DFT results

| Crystal | Case | Functional | Remark | Energy change on desorption of the etch product [eV] |
|---|---|---|---|---|
| F-terminated m-ZrO2(-111) (18.0 F nm⁻²) | reaction Zr(NMe2)* + 3 F* → Zr vacancy + ZrF3(NMe2)(g) at a top Zr atom (originally bonded to 6 F; already out on the surface, 6.4 Å from its lattice site), after surface restructuring, in a cell of 1.33 nm² | ωB97M-V//r2SCAN+rVV10 | not checked against measurements; includes a rearrangement of the surface; the surface has many rebuilt forms, and lower ones may exist; the surface is metastable, as it has a lower form | 2.99 |